Calculated properties

With WC, we obtain for Ni2B in I4/mcm a density of states within about 0.2 eV of the Fermi level of 0.610 states/eV per atom.
With optPBE-vdW, we obtain for UCuGe in P-6m2 a volume of 19.6 Å³ per atom.
With DFT (PBEsol), we obtain for ordered BaAg<sub>2</sub>In<sub>1.5</sub>Ga<sub>0.5</sub> in #115 (+1% axial strain along [110] at fixed cross-section) a density of states within about 0.2 eV of the Fermi level of 0.679 states/eV per atom, an energy relative to the unstrained cell of 0.371 meV/atom and a uniaxial stress, positive in tension of 0.614 GPa.
Calculations on YSc<sub>2</sub>Au<sub>3</sub> in #123 with PET-OMAD-S (machine-learned potential) yield a bulk modulus of 101 GPa.
With MS0, we obtain for Mn<sub>2</sub>Pt<sub>5</sub>Co in #156 (under biaxial strain of +1.5% in the (0001) plane) a net magnetic moment of 1.33 μB per atom.
With LAK, we obtain for TiV<sub>2</sub>NbO<sub>8</sub> in #10 a net magnetic moment of 0.25 μB per atom.
With r2SCAN+rVV10, we obtain for AlNF in #12 (at the lattice parameters of InNF) a hole mass (harmonic mean over directions) of 0.760 m_e.
With r2SCAN meta-GGA, we obtain for Cu3Te2 in Cmcm a volume of 18.8 Å³ per atom.
Calculations on Rh<sub>3</sub>Ni<sub>7</sub> in #12 with MACE-MPA-0 (machine-learned potential) yield a bulk modulus of 213 GPa.
With DFT (PBEsol), we obtain for Zr<sub>4</sub>RhFe in #97 a volume of 18.8 Å³ per atom.
Calculations on AgNCO in #8 with LDA+U yield a mean electron effective mass of 1.10 electron masses.
With DFT (PBEsol), we obtain for VCrMoMn in P42/mmc a formation energy of -0.06 eV per atom.
With PET-OMat-S (machine-learned potential), we obtain for Mn<sub>2</sub>InGe in #123 a bulk modulus of 79 GPa.
With rVV10, we obtain for ZnAs2Te in R3m (+1% biaxial strain in the (0001) plane) a hole mass (harmonic mean over directions) of 0.238 m_e.
Calculations on Ru<sub>2</sub>PtCu<sub>4</sub>Al<sub>3</sub> in #156 with r2SCAN meta-GGA yield a density of 8.235 g/cm³, a mean distance to the nearest neighbour of 2.430 Å, a lattice constant a of 4.132 Å, a lattice constant c of 9.986 Å and a mean distance from the Ru site to its first shell of neighbours of 2.685 Å.
Calculations on Sc<sub>2</sub>Si<sub>4</sub>O<sub>11</sub> in #2 (uniaxial strain ∥ [100]: +0.8%) with rev-vdW-DF2 yield a mean electron effective mass of 1.22 electron masses.